{"formula": "zirconium silicon telluride", "sg": "P4/nmm, no. 129", "xc": "rev-vdW-DF2", "D_calc [g cm⁻³]": 6.31, "E_compound − E_competing phases [meV per atom]": -48, "N(EF) [per eV per atom]": 0.15, "experimental value": "density 6.309 g/cm³ (tetragonal, X-ray density from lattice parameters)"}
{"formula": "BaCuS₂", "sg": "P4/nmm, no. 129", "xc": "r²SCAN+rVV10", "D_calc [g cm⁻³]": 4.94, "E_compound − E_competing phases [meV per atom]": -20, "cohesive energy Ec [eV atom⁻¹]": 4.52, "N(EF) [per eV per atom]": 0.41}
{"formula": "LiZn₂", "sg": "P6₃/mmc, no. 194", "xc": "r²SCAN+rVV10", "D_calc [g cm⁻³]": 5.46, "E_compound − E_competing phases [meV per atom]": 100, "cohesive energy Ec [eV atom⁻¹]": 1.74, "N(EF) [per eV per atom]": 0.27}
{"formula": "BiGaCl6", "sg": "P1", "xc": "r²SCAN+rVV10", "D_calc [g cm⁻³]": 3.59, "E_compound − E_competing phases [meV per atom]": 12, "cohesive energy Ec [eV atom⁻¹]": 2.96}
{"formula": "In₃Hf₂NCl₂", "sg": "P3̄m1, no. 164", "xc": "r²SCAN+rVV10", "D_calc [g cm⁻³]": 7.47, "E_compound − E_competing phases [meV per atom]": 131, "cohesive energy Ec [eV atom⁻¹]": 4.71, "N(EF) [per eV per atom]": 0.34}
{"formula": "Na₄ZnP₂", "sg": "R3̄m, no. 166", "xc": "r²SCAN+rVV10", "D_calc [g cm⁻³]": 2.12, "E_compound − E_competing phases [meV per atom]": 19, "cohesive energy Ec [eV atom⁻¹]": 2.39}
{"formula": "L21 Cu₂TiAl", "xc": "r2SCAN", "D_calc [g cm⁻³]": 6.27, "E_compound − E_competing phases [meV per atom]": -21, "cohesive energy Ec [eV atom⁻¹]": 4.35, "N(EF) [per eV per atom]": 0.40}
{"formula": "TiNbCCl₂", "sg": "P3m1, no. 156", "xc": "PBEsol", "D_calc [g cm⁻³]": 4.51, "N(EF) [per eV per atom]": 0.25}
{"formula": "CsYO₂", "sg": "I4̄2d, no. 122", "xc": "r2SCAN", "D_calc [g cm⁻³]": 4.45, "E_compound − E_competing phases [meV per atom]": 69}
{"formula": "BaAg₂S₂", "sg": "P3̄m1, no. 164", "xc": "r²SCAN+rVV10", "D_calc [g cm⁻³]": 5.86, "E_compound − E_competing phases [meV per atom]": 10, "cohesive energy Ec [eV atom⁻¹]": 4.00}
{"formula": "Zn₂AlSbN₄", "sg": "I4̄, no. 82", "xc": "r2SCAN", "D_calc [g cm⁻³]": 5.72, "E_compound − E_competing phases [meV per atom]": 30, "cohesive energy Ec [eV atom⁻¹]": 3.93}
{"formula": "Zr₂CuZn", "sg": "Fm3̄m, no. 225", "xc": "PBEsol", "D_calc [g cm⁻³]": 7.46, "N(EF) [per eV per atom]": 1.24}
{"formula": "LiAl₂SbSe₂", "sg": "I4̄m2, no. 119", "xc": "r²SCAN+rVV10", "D_calc [g cm⁻³]": 3.79, "E_compound − E_competing phases [meV per atom]": 69, "cohesive energy Ec [eV atom⁻¹]": 3.73}
{"formula": "Na₂Ca₅O₅", "sg": "I4/mmm, no. 139", "xc": "r2SCAN", "D_calc [g cm⁻³]": 2.67, "E_compound − E_competing phases [meV per atom]": 91, "cohesive energy Ec [eV atom⁻¹]": 4.82, "N(EF) [per eV per atom]": 0.10}
{"formula": "1T-Lu2CCl2", "sg": "P-3m1", "xc": "r²SCAN+rVV10", "D_calc [g cm⁻³]": 7.16, "E_compound − E_competing phases [meV per atom]": -50, "cohesive energy Ec [eV atom⁻¹]": 5.78}
{"formula": "Ca₂Mo₃N₇", "sg": "P4̄2₁m, no. 113", "xc": "r2SCAN", "D_calc [g cm⁻³]": 4.21, "E_compound − E_competing phases [meV per atom]": 85, "cohesive energy Ec [eV atom⁻¹]": 5.30, "N(EF) [per eV per atom]": 0.31}